{"formula": "ZnPbTe2", "sg": "R3m", "xc": "r2SCAN meta-GGA", "formation energy [eV per atom]": -0.38}